{"compound": "pristine W(110)", "system": "Cl atom (in ClOW; bonded to W, and to W of the surface) of reacted WOCl4 (split into ClOW (on W) and 3 × Cl (on W)), coverage 0.88 per nm²", "method": "r2SCAN ΔSCF on r2SCAN+rVV10 geometries", "remark": "not checked against measurements; other products may be lower", "ΔBE(Cl 2p3/2) vs. Cl bonded to W in WOCl4(g) (adsorbate-free surface work function Φ added) [eV]": -2.09, "Cl 2p3/2 BE shift, initial-state part (adsorbate-free surface WF added, reference: Cl bonded to W in gas-phase WOCl4) [eV]": 0.22, "electronic relaxation part of the work-function-corrected chlorine 2p3/2 XPS shift vs. Cl attached to W in WOCl4 vapour (Φ of the adsorbate-free surface added) [eV]": -2.31}